In5 cluster on W(110) (most stable three-dimensional or standing geometry) was studied in r2SCAN+rVV10, where its shortest In-In internuclear distance in the cluster equals 2.90 Å, its shortest bond length to surface W equals 2.70 Å, its cluster charge by Bader (QTAIM) partitioning equals 0.17 e, its Hirshfeld-partitioned net spin moment on the supported cluster equals 0.0 μB and its E<sub>adh</sub>, frozen free-cluster reference (positive = bound) equals 10.18 eV.
Within r2SCAN, a regular O atom near the interface of amorphous HfO2 on amorphous InGaZn4O7 (2.0 Å into the amorphous InGaZn4O7 from interface 2, total charge +1, reaction: O-H → H on another O, sought towards the channel's middle) (remark: one path at one site in one model; not checked against measurements) is found to have a reverse reaction barrier of 1.19 eV.
An O atom (bonded to 3 In and 1 Zn; 3.68 Å from the defect) (the lower in coupling of 2 such) at interstitial H (charge -1; as a hydroxyl; nearest metals Zn at 2.3 Å, In at 2.4 Å, In at 2.7 Å, In at 2.8 Å and In at 3.0 Å) in amorphous In-Ga-Zn-O (In:Ga:Zn = 3:1:2) was studied in LAK on r2SCAN geometries (remark: such values missed their lab check; a learned potential made the glass; metals trap two of the electrons, and in HSE06 such forms are almost never as stable as charge +1; includes a lasting rearrangement of the glass), where its ¹⁷O NMR quadrupolar coupling parameter C_Q equals -2.56 MHz.
an N vacancy with added F near the interface of Al2O3 on GaN(0001) (1.5 Å into the GaN from interface 1, the Ga face, (0001), of GaN against Al2O3) was studied in r2SCAN (remark: one site in one model; the same calculation in HSE06 missed its lab check), where its +2/0 CTL relative to the GaN VBM equals 1.62 eV.
gaseous TiCl2Br2 (name: dibromodichlorotitanium) was studied in ωB97M-V//ωB97X-D3(BJ), where its titanium 3d content of the orbital containing the added electron in the relaxed negative ion equals 72 %, its bromine 4p content of the orbital containing the added electron in the relaxed negative ion equals 11 %, its chlorine 3p content of the orbital containing the added electron in the relaxed negative ion equals 8 %, its portion of the geometry-optimised anion's extra-electron orbital falling outside the shells occupied in the free atoms equals 8 % and its RMS orbital radius of the additional electron in the relaxed negative ion equals 1.4 Å.
A Ga atom (bonded to 4 O at 1.82 to 1.87 Å) (the highest in coupling of 3 such) in a-In-Ga-O (cation ratio In:Ga = 1:1) (no defects, quench #4) was studied in LAK on r2SCAN geometries (remark: such values missed their lab check; a learned potential made the glass), where its ⁷¹Ga quadrupole coupling constant (C_Q) equals 18.3 MHz.
Within DD-RSH-CAM, Pt on Mo's site in 2H-MoS2 (P63/mmc) is found to have a zero-phonon energy for electron capture at a centre of charge 0 of 0.83 eV, a lattice reorganization energy λ (e⁻ capture, initial q = 0) of 0.15 eV, a mean phonon energy ħω for electron capture at q = 0 of 24 meV, a lower-bound Huang-Rhys factor for capture of an electron by the defect with charge 0 of 6.0, a classical CC-diagram barrier to nonradiative electron trapping by a defect of charge 0 of 0.81 eV and a luminescence band maximum for radiative capture of an electron by the defect with charge 0 of 0.69 eV.
Within ωB97X-D3(BJ), the gas-phase protolysis Ir(MeCp)(cod) + CH3OH → Ir(CH3O)(cod) + MeCpH (MeCpH: 1-methylcyclopentadiene, cod: 1,5-cyclooctadiene) is found to have a molar reaction entropy Δ<sub>r</sub>S at T = 298 K and p = 1 bar of 33.0 J/(mol K) and a vibrational zero-point term in Δ<sub>r</sub>H of -3.8 kJ mol⁻¹.
the reaction RuCl2(CO)3(g) + 3/2 O2(g) → Ru(s) + 3 CO2(g) + Cl2(g) was studied in rev-vdW-DF2 (remark: this method missed its lab check, putting depositions too far uphill), where its electronic energy change of the reaction, ΔE equals -5.63 eV, its reaction free energy at 200 °C with each gas at 1 bar equals -6.20 eV, its reaction free energy at 300 °C with each gas at 1 bar equals -6.33 eV and its reaction free energy at 400 °C with each gas at 1 bar equals -6.45 eV.
Within r2SCAN, a Zn atom (bonded to 4 O; 3.72 Å from the defect) at an O vacancy holding one H (charge +1; as H on metal; the missing O was bonded to 4 Zn; nearest metals Zn at 1.9 Å, Zn at 2.0 Å, Zn at 2.0 Å, Zn at 2.8 Å and Zn at 3.1 Å) in amorphous In-Zn oxide (In:Zn = 1:5) (remark: such values missed their lab check; a learned potential made the glass) is found to have a ⁶⁷Zn quadrupolar coupling constant C_Q of 34.2 MHz and a η<sub>Q</sub> of 0.10.
scandium- and fluorine-doped tetragonal HfO<sub>2</sub> (space group P42/nmc) with Sc on 3.12% of the cation sites and F on 1.56% of the anion sites (no applied stress, one SQS realization with cell contents Hf<sub>31</sub>ScO<sub>63</sub>F) was studied in HSE06 (remark: not checked against measurements; the tetragonal cell is distorted, and is tetragonal only on average), where its calculated band-gap energy (counting any defect levels) equals 6.2 eV.
the gas-phase silylation Cu(Me-amd) + SiH4 → Cu(SiH3) + HMe-amd (HMe-amd: N,N'-dimethylacetamidine, Me-amd: N,N'-dimethylacetamidinate) was studied in PW6B95-D3(BJ)//ωB97X-D3(BJ) (remark: not checked against measurements), where its reaction enthalpy ΔH<sub>r</sub> (298 K) equals -18.1 kJ mol⁻¹.
La on the Y site (La<sub>Y</sub>) in cubic Y<sub>2</sub>O<sub>3</sub> (Ia-3, cubic) (at the 8a Wyckoff position with 6 O nearest neighbours, average distance 2.28 Å) was studied in r2SCAN with HSE06 band edges (remark: less sure for a partly filled d or f shell; the carriers may be the host's own; a charge may not be stable; the host's gap may be too narrow), where its acceptor level (0/−) above E<sub>v</sub> equals 5.29 eV and its acceptor level (0/−) below E<sub>c</sub> equals 0.36 eV.
Within HSE06 on r2SCAN geometries, a Ga atom (bonded to 4 O at 1.83 to 1.93 Å) (the higher in coupling of 2 such) in amorphous-phase InGaZnO<sub>4</sub> (no defects, quench #3) (remark: such values missed their lab check; a learned potential made the glass) is found to have a ⁷¹Ga quadrupole coupling constant (C_Q) of 17.0 MHz.
Within r2SCAN+rVV10, the etch step HCl(g) → Cl (on 1 Zr) + H (on 1 O) (HCl splitting its H-Cl bond, starting over Zr and O) on hydroxylated monoclinic ZrO2(-111), with 4.5 bridging OH per nm² (1.33 nm² supercell) (remark: charges from the smooth valence density) is found to have a q<sub>Bader</sub> summed over the atoms from the gas (adsorbed product state) of -0.11 e.
Within r2SCAN, Si<sub>3</sub>Ge in the P-4m2 structure with 1.56% substitution of Ge by In (1.9×10²⁰ cm⁻³) (ordered alloy supercell, periodic charge-neutral doping, pristine r2SCAN lattice constants, SOC not included) (remark: not checked against measurements) is found to have a hole–dopant scattering potential (rms matrix element × cell volume) for states 0.40 Å⁻¹ apart and 0.08 eV from the band edge of 310 eV Å³.